Computed values

Crystal  Symmetry  Method  Magnetic moment [μB per atom]
BrIn  Cmcm  PBE  0.00